We ran DFT (r2SCAN) on V9CrO15F5 in Amm2 and found that its magnetic moment per atom is 0.5 Bohr magnetons per atom.
We ran HSE06@PBE on Ta2NbAsO10 in Amm2 ((001) biaxial strain, ε∥ = +3%, ε⊥ = 0) and found that its computed energy gap is 4.3 eV.
We ran DFT-PBEsol on hafnium titanate (HfTiO4) in P21 (-0.5% [100] uniaxial strain) (remark: doubtful) and found that its me* is 2.06 m_e.
We ran DFT-PBE on Tl3AsSe3 in R3m and found that its me* is 0.36 m_e.